Computed values

| compound | space group | system | functional | remark | activation energy of diffusion at a fixed vacancy concentration [eV] |
|---|---|---|---|---|---|
| Ta$_{2}$AlC | P6$_{3}$/mmc | gold diffusion via vacancies, substituting for Al, as a complex with a vacant Al site | optB86b-vdW on r2SCAN geometries | the same calculation in r2SCAN missed its lab check | 0.72 |
| NiSi$_{2}$ (nickel disilicide) | Fm$\bar{3}$m | potassium diffusion via vacancies, substituting for Si, as a complex with a vacant Si site | DFT-r2SCAN | this method missed its lab check | 0.47 |
| RuSi | Pm-3m | Re migration by the vacancy mechanism, on Ru's site, paired with a vacancy of Ru | DFT-r2SCAN | this method missed its lab check | 4.70 |
| TiSi$_{2}$ (titanium disilicide) | Cmcm | indium diffusion via vacancies, on the Si site, paired with a V_Si, axes a < c < b | DFT-r2SCAN | this method missed its lab check | 0.72 |